Calculated properties

Task: estimate the B2GP-PLYP-D3(BJ)//ωB97X-D3(BJ) result for the gas-phase ion-pair formation e⁻ + Zr(OMe)3(OSiMe3) → Zr(OMe)2(OSiMe3)⁺ (rearranged) + OCH3⁻ + e⁻ (remark: not checked against measurements).
Answer: 0 K thermochemical threshold energy 9.04 eV

Task: estimate the ωB97M-V//ωB97X-D3(BJ) result for the gas-phase dissociative ionization e⁻ + RuH(hfac)(CO)2 → RuH(CO)2⁺ + hfac + 2 e⁻ (hfac: hexafluoroacetylacetonato) (remark: not checked against measurements).
Answer: 0 K thermochemical threshold energy 12.02 eV

Task: estimate the B2GP-PLYP-D3(BJ)//ωB97X-D3(BJ) result for the gas-phase ion-pair formation e⁻ + SbH2(OtBu) → SbH(OtBu)⁺ + H⁻ + e⁻ (remark: not checked against measurements).
Answer: 0 K thermochemical threshold energy 9.43 eV

Q: What does ωB97M-V//ωB97X-D3(BJ) give for the gas-phase dissociative ionization e⁻ + CoCp(py) → Co(py)⁺ + Cp + 2 e⁻ (py: pyridine) (remark: not checked against measurements)?
A: The 0 K thermochemical threshold energy is 8.98 eV.

Task: estimate the CCSD(T)//ωB97X-D3(BJ) result for the process e⁻ + SnF4(PH3) → SnF4⁻ + PH3 (DEA, gas phase) (remark: not checked against measurements).
Answer: 0 K thermochemical threshold energy -1.82 eV

Task: estimate the PBE0-D3(BJ)//ωB97X-D3(BJ) result for the gas-phase ion-pair formation e⁻ + NbPhF4 → NbPhF3⁺ + F⁻ + e⁻ (remark: not checked against measurements).
Answer: 0 K thermochemical threshold energy 9.04 eV

Q: What does B2GP-PLYP-D3(BJ)//ωB97X-D3(BJ) give for the gas-phase ion-pair formation e⁻ + SbCl2(OtBu) → SbCl(OtBu)⁺ + Cl⁻ + e⁻ (remark: not checked against measurements)?
A: The 0 K thermochemical threshold energy is 7.23 eV.

Task: estimate the r²SCAN-D4//ωB97X-D3(BJ) result for the gas-phase dissociative ionization e⁻ + NbF4(NEtMe) → NbF3(NEtMe)⁺ + F + 2 e⁻ (remark: not checked against measurements).
Answer: 0 K thermochemical threshold energy 12.09 eV

Q: What does r²SCAN-D4//ωB97X-D3(BJ) give for the gas-phase dissociative ionization e⁻ + ScCl2(NMe2) → ScCl2 + NMe2⁺ (rearranged) + 2 e⁻ (remark: not checked against measurements)?
A: The 0 K thermochemical threshold energy is 9.81 eV.

Task: estimate the B2GP-PLYP-D3(BJ)//ωB97X-D3(BJ) result for the gas-phase dissociative ionization e⁻ + HfEt(NMe2)3 → HfEt(NMe2)2 + NMe2⁺ (rearranged) + 2 e⁻ (remark: not checked against measurements).
Answer: 0 K thermochemical threshold energy 10.06 eV

Q: What does CCSD(T)//ωB97X-D3(BJ) give for the gas-phase dissociative electron attachment e⁻ + Rh(EtCp) → Rh⁻ + EtCp (remark: not checked against measurements; an atom's spin-orbit lowering may be too small)?
A: The 0 K thermochemical threshold energy is 2.15 eV.

Q: What does CCSD(T)//ωB97X-D3(BJ) give for the gas-phase dissociative ionization e⁻ + NbCl4(SMe) → NbCl4 + SMe⁺ (rearranged) + 2 e⁻ (remark: not checked against measurements; some of this molecule's thresholds have a large triples correction)?
A: The 0 K thermochemical threshold energy is 10.04 eV.

Task: estimate the r²SCAN-D4//ωB97X-D3(BJ) result for the gas-phase dissociative ionization e⁻ + Zr(SiH3)(NMe2)3 → Zr(SiH3)(NMe2)2 + NMe2⁺ (rearranged) + 2 e⁻ (remark: not checked against measurements).
Answer: 0 K thermochemical threshold energy 9.77 eV

Task: estimate the PBE0-D3(BJ)//ωB97X-D3(BJ) result for the gas-phase dissociative electron attachment e⁻ + TiCl3(dmp) → TiCl2(dmp)⁻ + Cl (dmp: 3-dimethylaminopropyl) (remark: not checked against measurements).
Answer: 0 K thermochemical threshold energy 2.85 eV

Task: estimate the ωB97M-V//ωB97X-D3(BJ) result for the gas-phase ion-pair formation e⁻ + V(OH)(OEt)3 → V(OEt)3⁺ + OH⁻ + e⁻ (remark: not checked against measurements).
Answer: 0 K thermochemical threshold energy 8.73 eV

Task: estimate the PBE0-D3(BJ)//ωB97X-D3(BJ) result for the gas-phase dissociative ionization e⁻ + Hf(NMe2)3(SMe) → Hf(NMe2)2(SMe)⁺ + NMe2 + 2 e⁻ (remark: not checked against measurements).
Answer: 0 K thermochemical threshold energy 9.61 eV